Task: estimate the rev-vdW-DF2//r2SCAN+rVV10 result for the etch step NF3(g) → F (on 2 Mo) + NF2 (near the surface, with no covalent bond to it) (NF3 breaking its N-F bond) on monolayer MoS2, with one top S in 16 missing (periodic slab with a lateral area of 1.40 nm²) (remark: not checked against measurements; the path was followed in a higher electronic state).
Answer: ΔE‡ relative to the adsorbed reactants 0.16 eV, E_TS (relative to separated reactants) -0.02 eV, reverse activation energy 1.63 eV and overall activation barrier ΔE‡ (largest uphill difference between any state and a subsequent one) 0.16 eV

Task: estimate the GGA-PBEsol result for the band of the antisymmetric N-H stretch of weakly hydrogen-bonded NH2 bonded to Si (one mode per cell) at the reacting site before the step N-H* + SiMe3(NMe2) → N-SiMe3* + HNMe2 on (101) facet of SiO2 (α-cristobalite) terminated by NH2 at an areal density of 4.9 nm⁻² (lateral cell size 1.6 nm²) (remark: such values missed their lab check in r2SCAN+rVV10; one of several forms of this termination).
Answer: harmonic frequency 3513 cm^-1

Task: estimate the r2SCAN-D4//PBE0-D3(BJ) result for the gas-phase reaction SnH3Br → SnH3 + Br.
Answer: BDE_298 329.6 kJ/mol

Q: What does rev-vdW-DF2 give for Ta_3 on hydroxylated α-Al2O3(0001) (15.3 bridging OH nm⁻²) (lowest-energy structure found, unreacted with the surface) (remark: the same calculation in r2SCAN+rVV10 missed its lab check; rests on an intact structure that is metastable against reacting with the surface)?
A: The energy per atom to break the cluster up completely into isolated adatoms on the surface is 2.75 eV, the energy required to detach a single atom from the cluster onto the bare surface as an isolated adatom is 4.46 eV, the energy per atom above the bulk-metal reference is 4.04 eV and the E_b/n relative to isolated gas-phase atoms (positive = bound) is 4.22 eV.